Formula; Space group; Case; Functional; Remark; Result
rhombohedral Al1 Ga1 O3; R32; F dopant on an O site (site 2 of 2), 16.7% F; r2SCAN; -; "net spin moment of the cell 0.924 μB; largest spin moment on one atom 0.417 μB"
tetragonal Ba2 Hf1 O6 Zr1; P4/mmm; K dopant on a Ba site, 12.5% K; PBEsol; doubtful; "net spin moment of the cell 0.450 μB; largest spin moment on one atom 0.025 μB"
tetragonal Mn1 Na1 Sb1; P4/nmm; neutral Mn-site vacancy, 24-atom cell; PW91; -; "net spin moment of the cell 3.003 μB; largest spin moment on one atom 3.955 μB"
rhombohedral Be4 Cd1 S3 Se2; R3m; neutral antisite Be on the S sublattice (site 1 of 3), 40-atom cell; B3LYP; doubtful; net spin moment of the cell 2 μB
cubic Ca1 Fe1 H6 Mg1; F4̄3m; In dopant on a Fe site, 1 in 4; r2SCAN; doubtful; "net spin moment of the cell 0.927 μB; largest spin moment on one atom 0.263 μB"
orthorhombic O8 Si3 Sn1; Cmmm; neutral Si-site vacancy (site 1 of 2), 24-atom cell; optB88-vdW; -; "net spin moment of the cell 3.96 μB; largest spin moment on one atom 0.552 μB"
BeCdSeTe; P3m1; Sb substituting for Se, 11.1% Sb; HSE06; -; "net spin moment of the cell 1 μB; largest spin moment on one atom 0.245 μB"
CoAl2O4; Fd-3m; neutral Co-on-Al antisite, 28-atom cell; r²SCAN+rVV10; doubtful: the moment doesn't fit the electron count, so bands are partly filled on this k-mesh; "net spin moment of the cell 1.638 μB; largest spin moment on one atom 2.646 μB"
monoclinic Al1 Ga6 In1 N8; Pm; C dopant on a N site (site 6 of 8), 12.5% C; PBEsol; doubtful; "net spin moment of the cell 0.188 μB; largest spin moment on one atom 0.085 μB"
tetragonal C2 Mg1; I4/mmm; B dopant on a C site, 1 in 16; mBJ; -; "net spin moment of the cell 1 μB; largest spin moment on one atom 0.477 μB"
WMo3S2Se6; Cm; Bi substituting for Mo (site 1 of 3), 1 in 6; PBE+D3(BJ); doubtful: the moment doesn't fit the electron count, so bands are partly filled on this k-mesh; "net spin moment of the cell 0.798 μB; largest spin moment on one atom 0.152 μB"
orthorhombic Mo1 S8 W3; Imm2; neutral W-site vacancy (site 1 of 2), 24-atom cell; vdW-DF-cx; doubtful: the moment doesn't fit the electron count, so bands are partly filled on this k-mesh; "net spin moment of the cell 1.719 μB; largest spin moment on one atom 0.294 μB"